Simulation summary

[DD-RSH-CAM with spin-orbit coupling] BiS3Si (space group R-3): theoretical E_gap = 1.40 eV
[DFT-r2SCAN] NpF4 (space group C2): theoretical E_gap = 1.32 eV
[DFT-r2SCAN] K2ZnSiTe4 (space group C222): theoretical E_gap = 0.73 eV
[DFT-PBE] Br6LuNa3 (space group P21/c): theoretical E_gap = 4.16 eV
[DFT-r2SCAN] BaH3NaPd (space group P63/mmc): theoretical E_gap = 1.84 eV
[DD-r2SCANH with spin-orbit coupling] Br6CuLiTi (space group P1): theoretical E_gap = 1.85 eV
[DFT-HSE06] Mg2Sb2Sr (space group P-3m1): theoretical E_gap = 1.51 eV
[DFT-HSE06] Cl2Cs2O4Os (space group R3m): theoretical E_gap = 2.49 eV
[DFT-HSE06] AlNO3Sc2 (space group R3m): theoretical E_gap = 3.54 eV
[r2SCAN+rVV10] CsCl-type AsLa: theoretical E_gap = 0.00 eV
[HSEsol] Be3SSe2 (space group Cmc21): theoretical E_gap = 4.05 eV
[DD-RSH-CAM with spin-orbit coupling] B2CsF7 (space group P1): theoretical E_gap = 15.35 eV